First-principles data

Within PBEsol, CsO2Cl (Cmcm, #63) (ε_biax = +3% in the (100) plane, all other strains zero) is found to have a hole conductivity effective mass (directional harmonic mean) of 2.172 m_0, a strain energy of 3.009 meV per atom and an average in-plane normal stress (+ tensile, − compressive) of 0.827 GPa.

Experiment gives unstrained SnSe (orthorhombic, Pnma) a hole mass of 0.15 m_e (density-of-states). Within GLLB-SC, orthorhombic tin selenide (Pnma, #62) (+2.25% shear, axes [010] and [001]) is found to have a hole conductivity effective mass (directional harmonic mean) of 0.347 m_0.

Na2SnTe3 (Cmc21) was studied in PBEsol (remark: doubtful), where its hole conductivity effective mass (directional harmonic mean) equals 0.365 m_0.

SrH2F4 (Fddd) was studied in r²SCAN, where its hole conductivity effective mass (directional harmonic mean) equals 5.567 m_0, its arithmetic mean of the Voigt and Reuss shear moduli equals 15.73 GPa, its Hill Young's modulus E_H equals 42.65 GPa, its Poisson's ratio (Hill) equals 0.355 and its longitudinal wave velocity of the polycrystalline aggregate equals 4.680 km/s.

C6H14Fe2N4O4S2 (P-1, #2) was studied in rVV10 (remark: doubtful), where its hole conductivity effective mass (directional harmonic mean) equals 4.433 m_0.

Within LDA, alpha-vanadium pentoxide (+4.5% shear, axes [001] and [010]) is found to have a hole conductivity effective mass (directional harmonic mean) of 2.482 m_0.

Within r²SCAN+D4, C11H20N2O3 (P1) (at 2 GPa) (remark: doubtful) is found to have a hole conductivity effective mass (directional harmonic mean) of 4.312 m_0.

Li2Ti7Nb6O30 (P3, #143) was studied in r²SCAN (remark: doubtful), where its hole conductivity effective mass (directional harmonic mean) equals 3.696 m_0.